First-principles data

| formula | space group | case | functional | remark | formation energy [eV] |
|---|---|---|---|---|---|
| TiPN3 | Amm2 | neutral N vacancy (next to 1 P), 30-atom cell, from the pure elements | LDA | doubtful: it includes the strain energy of another functional's geometry | 2.4 |